Computed values

InNaSe$_2$ [R$\bar{3}$m, rhombohedral] / DFT (r2SCAN) / ρ 5.12 g/cm³ / formation energy ΔE$_{cp}$ relative to the most competing phases -45 meV atom⁻¹ / atomization energy per atom 3.15 eV per atom
FeSi-type GaPt / DFT (r2SCAN) / ρ 14.78 g/cm³ / formation energy ΔE$_{cp}$ relative to the most competing phases 32 meV atom⁻¹ / atomization energy per atom 4.94 eV per atom / DOS at E$_F$ 0.21 per eV per atom
HgN$_2$Th$_2$ [I4/mmm, tetragonal] / DFT (r2SCAN) / ρ 10.60 g/cm³ / formation energy ΔE$_{cp}$ relative to the most competing phases -34 meV atom⁻¹ / atomization energy per atom 5.90 eV per atom / DOS at E$_F$ 0.32 per eV per atom
Cd$_2$MgO$_8$P$_2$ [P$\bar{1}$, triclinic] / r2SCAN+U / ρ 4.36 g/cm³ / formation energy ΔE$_{cp}$ relative to the most competing phases 31 meV atom⁻¹